compound	functional	calculated energy band gap [eV]
wurtzite-derived zinc silicon nitride	HSE06@PBE	4.94